Simulation summary

hydroxylated m-ZrO2(-111) at a bridging OH coverage of 4.5 nm⁻², surface O atom (bonded to 3 Zr, and to Mg of the adsorbate; 0.8 Å below the adsorbate-free surface's top heavy atom) beside intact adsorbed MgCp2, coverage 0.75 per nm² / r²SCAN ΔSCF on r²SCAN+rVV10 geometries (remark: its lab check passed, but had no case like this; partly dissociated, with a bond stretched by over 18%; a bond of the surface opens) / BE(O 1s) relative to E_vac of the surface prior to adsorption (single-line experimental calibration) 534.43 eV / O 1s core-level shift with respect to the substrate line -0.23 eV / O 1s core-level shift excluding final-state screening, relative to the same line of the substrate -0.21 eV / ΔBE_final(O 1s) vs. substrate peak -0.02 eV
amorphous HfO2 with 6.7 OH per nm², surface O atom (bonded to 3 Hf, and to Si of the adsorbate; 2.5 Å below the adsorbate-free surface's top heavy atom) beside intact adsorbed SiH2, coverage 0.84 per nm² / PBEsol ΔSCF on r²SCAN+rVV10 geometries (remark: its lab check passed, but had no case like this; one small patch, and a learned potential made the glass; at best metastable, as a reacted form is lower; a bond of the surface opens) / BE(O 1s) relative to E_vac of the surface prior to adsorption (single-line experimental calibration) 535.27 eV / O 1s core-level shift with respect to the substrate line 0.76 eV
surface-hydroxylated (0001) α-Al2O3 (areal density of bridging OH = 15.3 nm⁻²), O atom (bonded to C and Ti; accepting 2 H bonds from O; one of 4 alike) of intact adsorbed Ti(OMe)4, coverage 0.73 per nm² / HSE06 ΔSCF on r²SCAN+rVV10 geometries (remark: its lab check passed, but had no case like this) / BE(O 1s) relative to E_vac of the surface prior to adsorption (single-line experimental calibration) 536.06 eV / O 1s core-level shift with respect to the substrate line 1.90 eV
(101) face of alpha-cristobalite SiO2 carrying 4.9 hydroxyls per square nanometre as single silanols, surface O atom (bonded to Si, and to V of the adsorbate; 0.4 Å below the adsorbate-free surface's top heavy atom) beside the adsorbed product of the step O-VO(OiPr)2* + H → O-VO(OiPr)(OCMe2)* + H2 (earlier: VO(OiPr)3 binds at O-H and loses OiPr as iPrOH), coverage 0.61 per nm² / PBEsol ΔSCF on r²SCAN+rVV10 geometries (remark: its lab check passed, but had no case like this; the product may have lower forms) / BE(O 1s) relative to E_vac of the surface prior to adsorption (single-line experimental calibration) 536.11 eV / O 1s core-level shift with respect to the substrate line -1.83 eV
hydroxylated w-ZnO(0001) with a bridging OH coverage of 5.6 nm⁻², surface O atom (bonded to Zn, and to Si of the adsorbate; accepting an H bond from O; 0.6 Å above the adsorbate-free surface's top heavy atom) beside reacted SiHCl3 (split into Cl2HSi (on O) and Cl (on Zn)), coverage 0.92 per nm² / r²SCAN ΔSCF on r²SCAN+rVV10 geometries (remark: its lab check passed, but had no case like this; the slab has an unscreened polarization field; the slab's own field lowers the top's lines by roughly 0.2 eV against the substrate's; other products may be lower) / BE(O 1s) relative to E_vac of the surface prior to adsorption (single-line experimental calibration) 534.17 eV / O 1s core-level shift with respect to the substrate line 0.89 eV / O 1s core-level shift excluding final-state screening, relative to the same line of the substrate -0.04 eV
hydroxylated β-Ga2O3(010), with 5.8 terminal OH and 5.8 bridging OH per nm², surface O atom (bonded to H and Ga, and to Ga of the adsorbate; 0.3 Å below the adsorbate-free surface's top heavy atom) beside the adsorbed product of the step O-GaEt2* + N2O → O-GaEt(OEt)* + N2 (earlier: GaEt3 binds at O-H and loses Et as C2H6), coverage 0.73 per nm² / PBEsol ΔSCF on r²SCAN+rVV10 geometries (remark: its lab check passed, but had no case like this; the product may have lower forms) / BE(O 1s) relative to E_vac of the surface prior to adsorption (single-line experimental calibration) 537.72 eV / O 1s core-level shift with respect to the substrate line 1.95 eV
bare (100) face of MgO, surface O atom (bonded to 4 Mg, and to N of the adsorbate; 0.6 Å above the adsorbate-free surface's top heavy atom) beside reacted NF3 (split into FN (on Mg and O) and 2 × F (on Mg)), coverage 0.71 per nm² / r²SCAN ΔSCF on r²SCAN+rVV10 geometries (remark: its lab check passed, but had no case like this; other products may be lower; less sure, as electrons probably drifted into a level that the hole pulls down) / BE(O 1s) relative to E_vac of the surface prior to adsorption (single-line experimental calibration) 539.01 eV / O 1s core-level shift with respect to the substrate line 5.14 eV / ΔBE_final(O 1s) vs. substrate peak 0.01 eV